First-principles data

Crystal & System & Method & Remark & Result \\
\hline
O in place of N in a stack of (010) monoclinic HfO₂ between (001) TiN electrodes & 4.2 Å inside the electrode from interface 2, at a site bonded to 6 Ti, 9.4×10¹³ per cm² & r²SCAN & one site in one model; not checked against measurements & E_f at the electrode's EF (O₂ and N₂ molecule references) -1.75 eV \\
O_i in an amorphous-HfO₂ stack bounded by W(110) electrodes, with 6.2 more O atoms per nm² & 1.4 Å from the electrode's outer plane at interface 2, 8.8×10¹³ per cm² & LAK & one site in one model; not checked against measurements & ΔEf at the gate-electrode Fermi level, O₂ molecules as reference -4.27 eV \\
Al on Ti's site in a stack of orthorhombic Hf0.5Zr0.5O2 between TiN(111) electrodes & in the electrode's outer plane at interface 1, at a site bonded to 3 N + 1 O + 1 Zr, 6.3×10¹³ per cm² & r²SCAN & one site in one model; includes another atom's leaving its site; not checked against measurements & E_f at the electrode Fermi level, relative to fcc Al and hcp Ti 1.22 eV \\
fluorine on oxygen's site in a stack of monoclinic ZrO₂(010) sandwiched between TiN(001) electrodes with 5.5 more oxygen atoms per nm² & 7.3 Å from the electrode's outer plane at interface 1, in the monoclinic ZrO2, at a site bonded to 3 Zr, 9.2×10¹³ per cm² & HSE06 & one site in one model; not checked against measurements & E_f at the electrode's EF (F₂ and O₂ molecule references) -0.29 eV \\
substitutional hydrogen at the oxygen site in a monoclinic HfO₂(010) capacitor with two Mo(110) electrodes and 5.6 extra oxygen atoms per nm² & 9.8 Å from the electrode's outer plane at interface 1, in the monoclinic HfO2, at a site bonded to 3 Hf, 9.4×10¹³ per cm² & r²SCAN & one site in one model; not checked against measurements & E_f at the electrode's EF (H₂ and O₂ molecule references) 5.31 eV \\